First-principles data

At the DD-PBE0 on HSE06 geometries level, Hf substituting for Zr neighboring an O interstitial in m-ZrO2 (charge -1, spin 1/2, about C1 symmetry, nucleus: Zr with 8 O at 2.07 to 2.36 Å, 2.21 Å from the atom with the most spin) (remark: this charge is never the stable one) shows a quadrupole coupling eQVzz/h of ⁹¹Zr of 16.1 MHz and a net spin on the atom (in its Voronoi cell) of -0.014 electrons.